{"compound": "HfO2", "space_group": "Pca21", "system": "Al on Hf's site next to interstitial H, charge -1, spin 1/2, about C1 symmetry, nucleus: Hf with 7 O at 2.03 to 2.27 Å, 5.91 Å from the atom with the most spin", "method": "HSE06", "remark": "hardly checked against measurements for such a metal; this charge is never the stable one; the electron may be partly the host's own; the orbital term is left out, and may be large; the isotropic part lacks core polarization", "¹⁷⁷Hf isotropic hyperfine parameter a_iso [MHz]": 13.3, "¹⁷⁷Hf dipolar HFC A_dip (A∥ = A_iso + 2A_dip) [MHz]": 0.38}